Computed values

Q: What does r2SCAN-L give for Zr6MnInBi (space group P-6)?
A: The volume is 22.0 Å³ per atom.

Q: What does GGA-PBEsol give for MoNi5 (space group Cmmm)?
A: The volume is 11.1 Å³ per atom.

Q: What does PET-MAD-S 1.6 (machine-learned potential) give for monoclinic Br6 Ir1 K2 Na1 (space group C2/m)?
A: The volume is 32.5 Å³ per atom.

Q: What does GGA-PBEsol give for Pb2CdSnSe4 (space group R3m)?
A: The volume is 26.3 Å³ per atom.